DFT results

1. Y4C2SeS in R3m, 1/1 SL: PET-OMat-S+D3(BJ) (machine-learned potential) bulk modulus 103 GPa
2. RhIrW2 in Pmma, 1/1 SL: PET-OMat-S (machine-learned potential) bulk modulus 295 GPa